Computed values

Within DFT-r2SCAN, glassy hafnium scandium silicon oxide (Sc/(Hf+Sc+Si) = 0.17, Si/(Hf+Sc+Si) = 0.05) (remark: a learned potential made the glass) is found to have a DC dielectric constant of 18.1. amorphous Ge22As6Te49Se23 was studied in r2SCAN with HSE06's shift (remark: a learned potential made the glass; this method failed a lab check: Tauc gap, between like materials), where its computed Tauc-plot optical bandgap equals 0.756 eV. glassy ZrNbSiOx (Zr:Nb:Si = 62:32:6) was studied in r2SCAN+rVV10 (remark: a learned potential made the glass), where its mass density (ρ) equals 5.030 g/cm³, its Young's modulus E equals 110 GPa, its mean cationic coordination number ⟨CN⟩ equals 6.16, its mean bond length equals 2.067 Å and its energy of formation from the elements equals -3.33 eV atom⁻¹. Within r2SCAN+rVV10, glassy Si-Al-O-N (cation ratio Si:Al = 63:37, N/(N+O) = 0.5) (remark: a learned potential made the glass) is found to have a mass density (ρ) of 2.924 g/cm³, a Young's modulus E of 175 GPa, a mean cationic coordination number ⟨CN⟩ of 4.09, a mean bond length of 1.752 Å and an energy of formation from the elements of -2.04 eV atom⁻¹. Within DFT-r2SCAN, glassy SiLaAlOx (Si:La:Al = 56:29:15) (remark: a learned potential made the glass) is found to have a DC dielectric constant of 10.1. Within r2SCAN+rVV10, glassy AlSiPOx (Al:Si:P = 48:47:5) (remark: a learned potential made the glass) is found to have a mass density (ρ) of 2.435 g/cm³, a Young's modulus E of 79.9 GPa, a mean cationic coordination number ⟨CN⟩ of 4.13, a mean bond length of 1.696 Å and an energy of formation from the elements of -3.00 eV atom⁻¹. Within r2SCAN+rVV10, amorphous Ga53Zn47 oxide (remark: a learned potential made the glass) is found to have a mass density (ρ) of 5.273 g/cm³, a Young's modulus E of 99.1 GPa, a mean cationic coordination number ⟨CN⟩ of 4.34, a mean bond length of 1.933 Å and an energy of formation from the elements of -1.81 eV atom⁻¹. glassy AlSiHfOx (Al:Si:Hf = 68:21:11) was studied in r2SCAN with HSE06's shift (remark: a learned potential made the glass), where its computed Tauc-plot optical bandgap equals 6.08 eV and its n at 633 nm equals 1.670.